Sc2Ti (C2/m) by r2SCAN → DOS at EF 0.65 per eV per atom
BaAg3S3 (P63/m) by r2SCAN+rVV10 → DOS at EF 0.41 per eV per atom
Sc4NCl6 (Pbam) by r2SCAN → DOS at EF 0.39 per eV per atom
V6Mo2Mn (C2/m) by r2SCAN → DOS at EF 0.89 per eV per atom
CrRu (Cmmm) by r2SCAN → DOS at EF 0.75 per eV per atom
LaRhGa4 (Cmcm) by r2SCAN → DOS at EF 0.30 per eV per atom
Y2PtSi (Amm2) by r2SCAN → DOS at EF 0.54 per eV per atom
DyPdIn (P-62m) by r2SCAN → DOS at EF 0.79 per eV per atom
WTe2 (Pmn21) by r2SCAN+rVV10 → DOS at EF 0.13 per eV per atom
Pd2AuIn (Pmma) by r2SCAN → DOS at EF 0.25 per eV per atom
La4IrPS2 (P2/m) by r2SCAN+rVV10 → DOS at EF 0.75 per eV per atom
V4MnRu5 (P4/mmm) by r2SCAN → DOS at EF 0.77 per eV per atom